First-principles data

| formula | symmetry | system | method | remark | result |
|---|---|---|---|---|---|
| Ca4SiN4 | #14 | N vacancy, 4e site at (0.4, 0.53, 0.6), most favorable growth conditions for the defect | r2SCAN with HSE06 band edges | further charges may be stable | formation energy with Fermi level in mid gap 0.26 eV |
| sapphire (aluminum oxide) | - | complex of an Al vacancy and La on the Al site | PBE0 | La_Al–v_Al(-3) may not be converged; La_Al–v_Al can rearrange into a lower defect; v_Al can rearrange into a lower defect | binding energy (positive if they attract) (La_Al(0) + v_Al(-3) → La_Al–v_Al(-3)) 0.76 eV |
| La5Sb3Br | P63/mcm | (0001) surface, ending in half a plane of La2Br over La3Sb3 | r2SCAN+rVV10 | - | work function 2.54 eV |
| Ba2LaNbO6 | C2/m | (111) surface, ending in O over O and O, from the bulk band edges | DFT (r2SCAN) | - | electron affinity 1.96 eV |